Simulation summary

| crystal | space group | system | theory | remark | highest optical phonon frequency at Γ [cm⁻¹] |
|---|---|---|---|---|---|
| Al<sub>2</sub>LiNaSe<sub>4</sub> | I-4 | - | r²SCAN | without LO-TO splitting | 377 |
| TlPd<sub>7</sub> | I4/mmm | - | GGA-PBEsol | without LO-TO splitting | 212 |
| Al<sub>2</sub>CuAsTe<sub>2</sub> | I-4m2 | - | GGA-PBEsol | without LO-TO splitting | 364 |
| AgPdZn<sub>3</sub> | C2/c | at 7.5 GPa | r²SCAN | without LO-TO splitting | 235 |
| InB<sub>3</sub>N<sub>4</sub> | Cm | - | SevenNet-l3i5 (machine-learned potential) | without LO-TO splitting | 1180 |
| MgZn3Se3Te | Amm2 | +3% biaxial strain in the (001) plane, other dimensions held | GGA-PBEsol | without LO-TO splitting | 256 |
| wurtzite cadmium selenide | P6<sub>3</sub>mc | +1% biaxial strain in the (10-10) plane | GGA-PBEsol | without LO-TO splitting | 181 |
| MoSTe | Cm | -1.5% uniaxial strain along [010] | PET-OMat-S+D3(BJ) (machine-learned potential) | without LO-TO splitting | 420 |
| Al4BP5 | R3m | - | r²SCAN | without LO-TO splitting | 711 |
| SnAg<sub>7</sub> | Fm-3m | +0.5% biaxial strain in the (111) plane | GGA-PBEsol | without LO-TO splitting | 172 |
| HgCd<sub>3</sub>Se<sub>4</sub> | R3m | - | HSE | without LO-TO splitting | 194 |
| Al<sub>2</sub>InNAs<sub>2</sub> | P3m1 | -1% biaxial strain in the (0001) plane | r²SCAN | without LO-TO splitting | 695 |
| Sn<sub>5</sub>Si<sub>3</sub>C<sub>2</sub> | R3m | - | GGA-PBEsol | without LO-TO splitting | 734 |
| Ag<sub>5</sub>MgSr | I-4m2 | - | PET-OMAD-S (machine-learned potential) | without LO-TO splitting | 276 |
| Rb2LiRhF6 | Fm-3m | - | optB88-vdW | without LO-TO splitting | 515 |
| CuAgFrPo<sub>2</sub> | I-4m2 | - | r²SCAN | without LO-TO splitting | 129 |
| Ga<sub>5</sub>In<sub>2</sub>As<sub>7</sub> | R3m | - | PET-OMAD-S (machine-learned potential) | without LO-TO splitting | 261 |
| Ga<sub>2</sub>Ir<sub>2</sub>La | I4/mmm | - | vdW-DF | without LO-TO splitting | 235 |
| Ni<sub>2</sub>Ta<sub>3</sub> | I4/mmm | - | HSE | without LO-TO splitting | 229 |
| GaHf<sub>2</sub>Sb<sub>3</sub> | P-4m2 | at 1.5 GPa | PET-MAD-S 1.6 (machine-learned potential) | without LO-TO splitting | 190 |
| Cd<sub>2</sub>Mg<sub>3</sub>O<sub>5</sub> | I4/mmm | - | GGA-PBEsol | without LO-TO splitting | 604 |
| AuSc<sub>2</sub>Mg | P4/mmm | - | GGA-PBEsol | without LO-TO splitting | 260 |
| β1-Cu3Al | Fm-3m | +1.5% uniaxial strain along [111], other dimensions held | EAM (force field) | without LO-TO splitting | 386 |
| Ni2In-type calcium hydride | - | started as Cmcm | GGA-PBEsol | without LO-TO splitting | 1152 |